DFT results

According to TASK, an In vacancy near the interface of pseudomorphic In0.5Ga0.5As on InP(001) (2.2 Å into the In0.5Ga0.5As from interface 1, at a site bonded to 4 As) (remark: one site in one model; a metastable level in HSE06; a nearby site is lower; a lower state of another sort isn't counted; the same calculation in HSE06 missed its lab check) has a -2/-3 CTL relative to the In₀.₅Ga₀.₅As VBM of 0.53 eV.